DFT results

crystal	symmetry	system	method	remark	result
CaCu$_2$Ga$_3$	P6/mmm, #191	Ga$_\text{Cu}^{0}$ center, periodic cell with 36 atoms	r2SCAN+D3(BJ)	-	near-Fermi-level density of states (DOS, window half-width ≈ 0.4 eV) 0.235 states/eV per atom
LaCuNiGe$_2$	I$\bar{4}$m2, #119	-	PET-OMat-S (machine-learned potential)	-	formation energy from the elements -0.6 eV/atom
NaMgSb	P4/nmm, #129	Sn$_\text{Sb}$ center, substitution level 1/16	r2SCAN+SOC	doubtful: it includes the strain energy of another functional's geometry	substitutional energy 1.7 eV
Ca$_4$Cu	P$\bar{1}$, #2	V$_\text{Ca}^{0}$ center (10-fold site), 30-atom supercell, Cu-rich conditions	vdW-DF3-opt2	doubtful: it includes the strain energy of another functional's geometry	formation energy 0.8 eV
Sr$_2$La$_2$CoTe$_2$O$_{12}$	R$\bar{3}$, #148	-	OFR2	-	largest atomic spin magnetic moment 2.603 Bohr magnetons
Hf$_3$Ru$_2$Ni	P4/mmm, #123	(110) face, 11.3-Å-thick slab	HSE06	doubtful: it includes the strain energy of another functional's geometry	specific surface energy 2.1 J/m²
Zr$_3$TaN$_2$	Cmcm, #63	O$_\text{i}^{0}$ center, periodic cell with 24 atoms	rev-vdW-DF2	-	near-Fermi-level density of states (DOS, window half-width ≈ 0.4 eV) 0.461 states/eV per atom
Y$_3$NiAl$_3$Ge$_2$	P$\bar{6}$2m, #189	-	HSE06	-	near-Fermi-level density of states (DOS, window half-width ≈ 0.2 eV) 0.404 states/eV per atom
Sr$_2$ZnPBi	Cmc2$_1$, #36	(110) face, 8.5-Å-thick slab	HSE06	doubtful: it includes the strain energy of another functional's geometry	specific surface energy 0.7 J/m²
Au$_4$Cu$_4$Ge	I4/mmm, #139	-	r2SCAN	-	near-Fermi-level density of states (DOS, window half-width ≈ 0.4 eV) 0.287 states/eV per atom
KIrF$_6$	R$\bar{3}$m, #166	(11$\bar{2}$0) face, 15.2-Å-thick slab	LDA	doubtful: it includes the strain energy of another functional's geometry	specific surface energy 0.2 J/m²
VSnS$_2$Se$_2$	Cm, #8	N$_\text{Se}$ center (next to 1 Sn and 2 V), substitution level 1/12	PBEsol+DMFT	-	long-time d-shell moment in the paramagnet (maximum over sites) 0.991 Bohr magnetons; largest instantaneous d-shell moment m$_{inst}$ 2.007 Bohr magnetons
Sr$_2$Pd$_4$AuGa$_3$	P$\bar{4}$m2, #115	-	HSE06	-	near-Fermi-level density of states (DOS, window half-width ≈ 0.4 eV) 0.385 states/eV per atom
KSrNb$_2$O$_6$F	Immm, #71	-	HISS	-	calculated largest spacing between adjacent energy levels near the Fermi level 4.197 eV; calculated occupied-unoccupied gap 4.197 eV
Bi$_3$SeS$_3$	P2$_1$/m, #11	(010) face, 9.6-Å-thick slab	PBEsol	-	WF 4.2 eV
LaRhGe$_2$	Cmcm, #63	-	r2SCAN	-	near-Fermi-level density of states (DOS, window half-width ≈ 0.2 eV) 0.483 states/eV per atom
IrCo$_2$Pt	R$\bar{3}$m, #166	-	PET-OMat-S (machine-learned potential)	-	formation energy from the elements 0.0 eV/atom
CaCuSn	P31m, #157	V$_\text{Sn}^{0}$ center, 27-atom cell, μ$_i$ = μ$_i$(pure element)	PBEsol	-	formation energy 2.0 eV
Cs2IrOCl5	Cmcm	(001) surface, 12.9 Å film	PBEsol	-	specific surface energy 0.1 J/m²
Li5Tl2	R-3m	Cd substituting for Tl, 1 in 8	r2SCAN+rVV10	doubtful: it includes the strain energy of another functional's geometry	substitutional energy 0.3 eV
Sc$_2$GeSe	R$\bar{3}$m, #166	(10$\bar{1}$0) face, 4.4-Å-thick slab	PBEsol	-	mean NN distance 2.651 Å; extent of the slab's atomic coordinates along the surface normal 3.147 Å; shortest nearest-neighbor distance 2.532 Å
Mg$_2$Sc$_3$GaO$_8$	Cm, #8	N$_\text{O}$ center (site 5 of 8), substitution level 1/16	r2SCAN	-	cell parameter a 17.14 Å; cell parameter along the b axis 3.335 Å; cell parameter along the c axis 5.809 Å; ⟨d$_{NN}$⟩ (dopant site, 4-fold coordination) 2.174 Å; atomic volume change ΔΩ/Ω$_0$ 0.851 %
ordered Ga$_{0.6}$Al$_{0.4}$Sb	C2, #5	(100) face, 14.5-Å-thick slab	rev-vdW-DF2	doubtful: it includes the strain energy of another functional's geometry	specific surface energy 0.8 J/m²
Ti$_2$Fe$_3$Sb$_2$	R3m, #160	-	PBEsol	-	Debye temperature Θ$_D$ from the average sound velocity 473.1 K